Simulation summary

Formula  Space group  Case  Theory  E_vac − E_F [eV]
full-Heusler InHfPd₂(111) slab  -  -  DFT (LDA)  4.9
Ni₈Mo(100) slab  I4/mmm  spin polarization neglected  DFT (PBEsol)  4.9
AlNbTi₂(110) slab  Cmcm  -  DFT (r2SCAN)  4.0
InHfAu₂(111) slab  Fm3̄m  -  DFT (r2SCAN)  4.7
Zn₃Ag₄(105) slab  I4/mmm  -  DFT (r2SCAN)  4.4
ordered Hf₀.₂₅Ti₀.₇₅N(201) slab  Cmmm  -  DFT (PBEsol)  2.7
Ga₆Fe₆Ho(011) slab  Immm  -  DFT (r2SCAN)  4.2
Ca2La2In2N  I41/amd  (112) surface  DFT (r2SCAN)  2.2